α-cristobalite SiO₂(101) surface with 4.9 single silanol groups per nm², C atom (in C3H9Si; bonded to 3 H and Si; one of 3 alike) of the adsorbed product of the step O-H* + SiMe3Cl → O-SiMe3* + HCl, coverage 0.61 per nm²; PBEsol ΔSCF on r2SCAN+rVV10 geometries (remark: not checked against measurements; the product may have lower forms); core-level C 1s binding-energy shift (relative to C bonded to 3 H and Si in gaseous SiMe3Cl): -0.60 eV
diamond cubic Si (Fd3̄m, no. 227), Mo_Si center, neutral, 2 unpaired electrons; r2SCAN + T-matrix and Boltzmann transport (remark: this method missed its lab check; leaves out scattering by the defect's spin or reorientation); lattice thermal conductivity at 300 K (1e17 defects/cm³): 164 W/(m K); lattice thermal conductivity at 300 K (1e18 defects/cm³): 158 W/(m K); lattice thermal conductivity at 300 K (1e19 defects/cm³): 131 W/(m K); lattice thermal conductivity at 300 K (1e20 defects/cm³): 72.2 W/(m K)